r2SCAN+rVV10 run on PtRh2S4 [C2/m] finished: formation energy per atom = -0.5 eV per atom
r²SCAN run on In₃Ga₈CmF₃₆ [P321, no. 150] finished: formation energy per atom = -3.0 eV per atom
r²SCAN run on Rb₇TlTe₄ [R-3m, no. 166] finished: formation energy per atom = -1.1 eV per atom
r²SCAN run on Zn₂Sn₃Ta₂O₁₃ [P2₁/c, no. 14] finished: formation energy per atom = -2.2 eV per atom